Q: What does DFT (r2SCAN) give for InSc2Ge2 [#127]?
A: The shear modulus is 22 GPa and the Young's modulus is 61 GPa.

Task: estimate the DFT (r2SCAN) result for GaTa [#63].
Answer: density 12.87 g/cm³, energy above competing phases 52 meV/atom, cohesive energy 5.67 eV/atom and states at Fermi level 0.21 per eV per atom

Q: What does r²SCAN+rVV10 give for TiZrHSe [#129]?
A: The density is 5.98 g/cm³, the cohesive energy is 4.89 eV/atom and the states at Fermi level is 0.342 per eV per atom.

Task: estimate the DFT (r2SCAN) result for Zn2CdMg2Te5 [#119].
Answer: electronic permittivity by r2SCAN 6.47